| Formula | Functional | Remark | Allen–Feldman thermal conductivity κ_AF at 300 K [W m⁻¹ K⁻¹] | Thermal diffusivity D at T = 300 K [mm²/s] |
|---|---|---|---|---|
| a-Ta–Si–O (22 at.% Ta, 7.7 at.% Si and 70.3 at.% O) | r2SCAN+rVV10 | a learned potential made the glass; this method failed its lab check; its conductivities tend to be low | 0.588 | 0.304 |
| amorphous In77Sn23 oxide | r2SCAN+rVV10 | a learned potential made the glass; this method failed its lab check; its conductivities tend to be low | 0.772 | 0.314 |
| amorphous Si82H18 at 2.341 g/cm³ | r2SCAN+rVV10 | a learned potential made the glass; this method failed its lab check; its conductivities tend to be low | 0.647 | 0.357 |
| a-Si–O–Li (21.3 at.% Si, 54.7 at.% O and 24 at.% Li) | r2SCAN+rVV10 | a learned potential made the glass; this method failed its lab check; its conductivities tend to be low | 1.03 | 0.450 |
| a-BC3 (3.028 g/cm3) | r2SCAN+rVV10 | a learned potential made the glass; the glass is under strong stress; this method failed its lab check; its conductivities tend to be low | 2.13 | 0.920 |
| a-GeTeSe (atomic ratio Ge:Te:Se = 8:40:52) | r2SCAN+rVV10 | a learned potential made the glass; this method failed its lab check; its conductivities tend to be low | 0.133 | 0.110 |
| amorphous Zr48Ta25Si16Y11 oxide | r2SCAN+rVV10 | a learned potential made the glass; this method failed its lab check; its conductivities tend to be low | 0.823 | 0.354 |
| amorphous Al87Mg13 oxide | r2SCAN+rVV10 | a learned potential made the glass; this method failed its lab check; its conductivities tend to be low | 1.52 | 0.615 |
| a-Al–La–O–N (32.9 at.% Al, 9.8 at.% La, 43.5 at.% O and 13.7 at.% N) | r2SCAN+rVV10 | a learned potential made the glass; this method failed its lab check; its conductivities tend to be low | 0.989 | 0.448 |
| amorphous In8Se61S31 | r2SCAN+rVV10 | a learned potential made the glass; this method failed its lab check; its conductivities tend to be low | 0.131 | 0.0999 |
| an amorphous solid of 12.1% Na2O, 13.5% K2O, 15.9% BaO, 4.3% Al2O3, 54.2% P2O5 by moles | r2SCAN+rVV10 | a learned potential made the glass; this method failed its lab check; its conductivities tend to be low | 0.443 | 0.235 |
| amorphous Hf41Ta37Ge22 oxide | r2SCAN+rVV10 | a learned potential made the glass; this method failed its lab check; its conductivities tend to be low | 0.692 | 0.301 |
| a-Al–Lu–Si–O (21.9 at.% Al, 12.9 at.% Lu, 4.3 at.% Si and 60.9 at.% O) | r2SCAN+rVV10 | a learned potential made the glass; this method failed its lab check; its conductivities tend to be low | 0.802 | 0.349 |
| a-GeSeS (atomic ratio Ge:Se:S = 27:50:23) | r2SCAN+rVV10 | a learned potential made the glass; this method failed its lab check; its conductivities tend to be low | 0.142 | 0.112 |
| amorphous Ge17Te63Se20 | r2SCAN+rVV10 | a learned potential made the glass; this method failed its lab check; its conductivities tend to be low | 0.122 | 0.106 |
| a-AgTeSe (atomic ratio Ag:Te:Se = 15:25:60) | r2SCAN+rVV10 | a learned potential made the glass; this method failed its lab check; its conductivities tend to be low | 0.162 | 0.115 |
| a-GeSiTe (atomic ratio Ge:Si:Te = 26:7:67) | r2SCAN+rVV10 | a learned potential made the glass; this method failed its lab check; its conductivities tend to be low | 0.129 | 0.111 |
| a-Al–Hf–O–N (22.3 at.% Al, 19 at.% Hf, 32.8 at.% O and 25.8 at.% N) | r2SCAN+rVV10 | a learned potential made the glass; this method failed its lab check; its conductivities tend to be low | 0.838 | 0.344 |
| amorphous Al72Ti19Mg9 oxide | r2SCAN+rVV10 | a learned potential made the glass; this method failed its lab check; its conductivities tend to be low | 1.42 | 0.562 |
| amorphous C56H44 at 1.587 g/cm³ | r2SCAN+rVV10 | a learned potential made the glass; this method failed its lab check; its conductivities tend to be low | 0.759 | 0.444 |
| a-GeTeSe (atomic ratio Ge:Te:Se = 26:39:35) | r2SCAN+rVV10 | a learned potential made the glass; this method failed its lab check; its conductivities tend to be low | 0.129 | 0.107 |
| a-AsSbSe (atomic ratio As:Sb:Se = 21:46:33) | r2SCAN+rVV10 | a learned potential made the glass; this method failed its lab check; its conductivities tend to be low | 0.169 | 0.124 |
| a-Si–Y–Al–O–N (21.8 at.% Si, 13.9 at.% Y, 1.9 at.% Al, 53.1 at.% O and 9.4 at.% N) | r2SCAN+rVV10 | a learned potential made the glass; this method failed its lab check; its conductivities tend to be low | 0.781 | 0.380 |
| a-Nb–La–O (21.1 at.% Nb, 10.4 at.% La and 68.5 at.% O) | r2SCAN+rVV10 | a learned potential made the glass; this method failed its lab check; its conductivities tend to be low | 0.714 | 0.324 |
| a-InAsSe (atomic ratio In:As:Se = 17:48:35) | r2SCAN+rVV10 | a learned potential made the glass; this method failed its lab check; its conductivities tend to be low | 0.170 | 0.117 |
| amorphous La39Hf32Al29 oxide | r2SCAN+rVV10 | a learned potential made the glass; this method failed its lab check; its conductivities tend to be low | 0.747 | 0.329 |
| amorphous Hf74Si18Mg8 oxide | r2SCAN+rVV10 | a learned potential made the glass; this method failed its lab check; its conductivities tend to be low | 0.736 | 0.307 |
| a-Si–Mg–B–O (21 at.% Si, 15.6 at.% Mg, 2.3 at.% B and 61.1 at.% O) | r2SCAN+rVV10 | a learned potential made the glass; this method failed its lab check; its conductivities tend to be low | 0.968 | 0.471 |
| a-GeTeS (atomic ratio Ge:Te:S = 8:42:50) | r2SCAN+rVV10 | a learned potential made the glass; this method failed its lab check; its conductivities tend to be low | 0.141 | 0.112 |
| a-SnSe (atomic ratio Sn:Se = 8:92) | r2SCAN+rVV10 | a learned potential made the glass; this method failed its lab check; its conductivities tend to be low | 0.132 | 0.104 |
| a-Si–Y–O–N (24.6 at.% Si, 14.4 at.% Y, 41.5 at.% O and 19.5 at.% N) | r2SCAN+rVV10 | a learned potential made the glass; this method failed its lab check; its conductivities tend to be low | 0.799 | 0.381 |
| a-Si–Mg–Al–O (21.6 at.% Si, 14.7 at.% Mg, 2.3 at.% Al and 61.4 at.% O) | r2SCAN+rVV10 | a learned potential made the glass; this method failed its lab check; its conductivities tend to be low | 1.06 | 0.490 |